Crystal & Space group & Case & Theory & Remark & Result \\
\hline
body-centered tetragonal In & - & biaxial ε$_∥$ = +3%, (100) plane & HSE06 & - & density of states within about 0.2 eV of the Fermi level 0.393 states/eV per atom; mean Fermi velocity 17.00 10⁵ m/s \\
Ta$_4$NbTi & F$\bar{4}$3m, #216 & in the TiNbCr$_4$ lattice & MS1 & - & density of states within about 0.2 eV of the Fermi level 0.795 states/eV per atom \\
B8 BeTe & - & - & rSCAN & - & density of states within about 0.2 eV of the Fermi level 0.143 states/eV per atom; energy relative to the zinc blende structure 567.2 meV/atom \\
PtSbTe & Pmn21 & - & HSEsol & - & density of states within about 0.2 eV of the Fermi level 0.427 states/eV per atom \\
ordered Sn$_{0.5}$Ge$_{3.5}$C & I$\bar{4}$m2, #119 & - & LDA & - & density of states within about 0.2 eV of the Fermi level 0.169 states/eV per atom; shear modulus (Hill average) 48.80 GPa; Young's modulus (Hill average) 124.3 GPa; elastic constant C11 146.7 GPa; elastic constant C12 59.79 GPa; elastic constant C13 63.24 GPa \\
NbZrGe2As2 & P4mm & - & PBEsol & - & density of states within about 0.2 eV of the Fermi level 0.249 states/eV per atom; shear modulus (Hill average) 90.26 GPa; Young's modulus (Hill average) 222.1 GPa; elastic constant C11 247.7 GPa; elastic constant C12 83.16 GPa; elastic constant C13 70.14 GPa \\
Ge$_7$C & Amm2, #38 & biaxial ε$_∥$ = +0.8%, (001) plane & GFN1-xTB (tight binding) & - & density of states within about 0.2 eV of the Fermi level 0.150 states/eV per atom; energy relative to the unstrained cell 1.044 meV/atom; mean in-plane stress, positive in tension 0.911 GPa \\
ZrMg$_3$ & P4/mmm, #123 & - & rSCAN & - & density of states within about 0.2 eV of the Fermi level 0.576 states/eV per atom; mean Fermi velocity 5.193 10⁵ m/s \\
NiSrSi & P4/nmm, #129 & - & r²SCAN & - & density of states within about 0.2 eV of the Fermi level 0.573 states/eV per atom \\
In$_4$NAs$_2$P & R3m, #160 & - & LDA & - & density of states within about 0.2 eV of the Fermi level 0.111 states/eV per atom \\
Pt$_2$Si & P4/nmm, #129 & - & PBEsol & doubtful: the average over energy may be far from the value at the Fermi level itself, and can even change the other way & density of states within about 0.2 eV of the Fermi level 0.225 states/eV per atom \\
AlIn$_3$NSb$_3$ & Amm2, #38 & - & PBEsol & - & density of states within about 0.2 eV of the Fermi level 0.260 states/eV per atom; shear modulus (Hill average) 16.28 GPa; Young's modulus (Hill average) 44.27 GPa; Poisson's ratio (Hill average) 0.360; Vickers hardness (empirical estimate) 2.458 GPa; longitudinal speed of sound in a polycrystal 3.628 km/s \\
CoLa$_3$Sb & Pm$\bar{3}$m, #221 & - & r²SCAN & - & density of states within about 0.2 eV of the Fermi level 0.849 states/eV per atom \\
LiZrCu4 & F-43m & - & HSE06 & - & density of states within about 0.2 eV of the Fermi level 0.436 states/eV per atom \\
ZrNbAlC & P63mc & - & TPSS & - & density of states within about 0.2 eV of the Fermi level 0.333 states/eV per atom \\
FeInNAs & R3m, #160 & - & LDA & - & density of states within about 0.2 eV of the Fermi level 0.713 states/eV per atom; largest spin moment on one atom 1.166 μB \\
Mo2CuRh & P4/mmm & - & optB88-vdW & - & density of states within about 0.2 eV of the Fermi level 1.057 states/eV per atom; mean Fermi velocity 3.470 10⁵ m/s \\
Ni$_3$Sc$_2$Ca & P4/mmm, #123 & - & HSE06 & - & density of states within about 0.2 eV of the Fermi level 0.542 states/eV per atom \\
Ga$_2$CuPd$_2$Y & P$\bar{3}$m1, #164 & - & WC & - & density of states within about 0.2 eV of the Fermi level 0.463 states/eV per atom \\
GaNbN$_2$ & P3m1, #156 & - & LDA & - & density of states within about 0.2 eV of the Fermi level 0.397 states/eV per atom; mean Fermi velocity 3.780 10⁵ m/s \\
LaZnAl3 & I-4m2 & on the lattice of LaZnGa3 & BEEF-vdW & - & density of states within about 0.2 eV of the Fermi level 0.303 states/eV per atom \\
L12 SnPt$_3$ & - & biaxial ε$_∥$ = +2%, (001) plane & rev-vdW-DF2 & - & density of states within about 0.2 eV of the Fermi level 0.301 states/eV per atom; mean Fermi velocity 3.198 10⁵ m/s; energy relative to the unstrained cell 8.344 meV/atom; mean in-plane stress, positive in tension 3.826 GPa \\
cubic Laves phase Cr$_2$Nb & - & uniaxial [110] strain of -1.2% & r²SCAN & - & density of states within about 0.2 eV of the Fermi level 0.992 states/eV per atom; energy relative to the unstrained cell 1.121 meV/atom; uniaxial stress, positive in tension -2.256 GPa \\
AuTa$_2$ & Fmmm, #69 & in the Ta$_2$Pd lattice & HSE06 & - & density of states within about 0.2 eV of the Fermi level 0.530 states/eV per atom; mean Fermi velocity 5.976 10⁵ m/s \\